Computed values

formula & system & functional & remark & result \\
\hline
beta-Si$_3$N$_4$ & defect pair of H in an interstitial position and C incorporated on the Si sublattice, net magnetization 1 μB (q = -2), 0 μB (q = -3), metastable geometry for q = -3 & DD-r2SCAN & it has rearranged away from the named sites; one charge is never the lowest (negative U) & (2−/3−) charge transition level above the VBM 5.02 eV; (2−/3−) charge transition level below the CBM 1.94 eV \\
β-Ga2O3 (C2/m) with Zr on 8.33% of the Ga sites (3.2×10²¹ cm⁻³) & periodic array of neutral dopants, site beside 6 O, at the undoped r2SCAN lattice, no spin-orbit coupling & r2SCAN & not checked against measurements & Bloch character of the unfolded band at the Fermi energy 63 %; contribution of zirconium orbitals to the band on the Fermi surface (FS) 21 %; contribution of the replaced host atom to the band at the Fermi surface before doping 4.0 % \\